Cu_In near the a-HfO<sub>2</sub>/a-In<sub>3</sub>GaZn<sub>2</sub>O<sub>8</sub> interface, d = 0.6 Å from interface 2 into a-In<sub>3</sub>GaZn<sub>2</sub>O<sub>8</sub>, local coordination 6 × O
functional: DFT-r2SCAN
remark: one site in one model; one charge is only metastable; the glass itself may hold the carrier; includes a wider rearrangement of the stack; involves a charge at which the stack's own anions bond to each other; not converged with the cell's size
transition level above valence band of amorphous In3GaZn2O8 (+1/0): -0.55 eV